DFT results

Ta-for-W substitution at the (112)[1-10] symmetric tilt grain boundary in WSi₂ with the C11b structure, optimal segregation site, A = 0.82 nm² per solute atom by r²SCAN → solute-to-nearest-Si distance for the Ta solute 2.60 Å, solute-to-nearest-W distance for the Ta solute 3.39 Å, atomic volume of the Ta solute (Voronoi) 15.9 Å3